Simulation summary

crystal	space group	system	method	remark	result
InGa3Al2N6	P3m1	-	PET-OMAD-S (machine-learned potential)	-	E_f -0.76 eV atom⁻¹
LaYAl2O6	R32	-	vdW-DF-cx	-	electron effective mass m* 1.29 m_0
Mo4S5Se3	P3m1	+1.2% biaxial strain in the (0001) plane	PBE+D3(BJ)	-	energy difference ΔE with respect to the unstrained lattice 3.870 meV/atom; mean biaxial stress (tension positive) 2.971 GPa
SrInAlO4	R3m	-	PBEsol	-	E_f -2.35 eV atom⁻¹
Ge3Si	P3m1	-	RPBE+D3	-	E_f 0.03 eV atom⁻¹
Hg2Sb2Te5	P-3m1	+2% biaxial strain in the (0001) plane	PBE+D3(BJ)	doubtful	N(E) within ~0.2 eV of E_F 0.235 states/eV per atom; energy difference ΔE with respect to the unstrained lattice 3.951 meV/atom
Sn2GeSi	Pm	-	PBEsol	-	V/N 27.8 A^3/atom
Mn2Fe2Co	Cm	(001)-plane biaxial strain: +1.2%	optB88-vdW	doubtful	magnetic moment per atom 0.33 μB per atom
TiTaNbAl9	Fmm2	-	PBEsol	-	N(E) within ~0.4 eV of E_F 0.273 states/eV per atom
GeI2	-	2D form	PBE	-	mean 2D Young's modulus 23.92 N/m
GeSi2O6	C222	(001)-plane biaxial strain: -1%	rigid-ion Morse (force field)	-	energy difference ΔE with respect to the unstrained lattice 1.223 meV/atom; mean biaxial stress (tension positive) -1.323 GPa
Li2InAlSe4	I-4	-	PBE0@PBE	-	calculated energy gap 3.82 eV
Sc3Ti2N3O4	I-4m2	-	PBEsol	-	mass density 4.170 g/cm3; mean nearest-neighbour (NN) spacing 1.974 Å; a 3.774 Å; unit-cell parameter c 18.82 Å; average distance from the Sc site to the atoms in its nearest-neighbour shell 2.589 Å
BaSrTi2O6	Pmm2	P = 9 GPa	PBEsol	-	maximum distance from Ba to its first-shell neighbors 2.783 Å; (V − V_0)/V_0 -4.814 %
CdMn3S4	P-3m1	P = 1.5 GPa	r²SCAN+rVV10	-	maximum site-projected spin moment 4.323 μB
InAlPSb	R3m	-1% uniaxial strain along [11-20]	MACE-MPA-0+D3(BJ) (machine-learned potential)	-	lowest optical phonon frequency at Γ (imaginary shown as negative) 49.03 cm⁻¹